Calculated properties

MoCr5Si2 (P-4m2) by r²SCAN → L* (CIELAB colour) 82, CIELAB a* 1, b* (CIELAB color) 1, chroma in the CIE L*a*b* colour space 1
Cs2LiCr(CN)6 (dicesium lithium hexacyanochromate(III)) (P2_1/c) by r²SCAN → energy above the convex hull 160 meV/atom, energy of cohesion 5.30 eV atom⁻¹, density ρ 2.61 g/cm³
Li2Ba3Cd2As4 (P-3m1) by r²SCAN+rVV10 → average QTAIM atomic volume of Li 4.1 Å3, average QTAIM atomic volume of Ba 28.6 Å3, average QTAIM atomic volume of Cd 22.8 Å3, average QTAIM atomic volume of As 39.4 Å3
C17H15ClO5 (P-1) by r²SCAN+rVV10 → nearest-neighbour C–H distance 1.08 angstrom, nearest-neighbour C–O distance 1.22 angstrom, closest C–C contact distance 1.38 angstrom, nearest-neighbour C–Cl distance 1.73 angstrom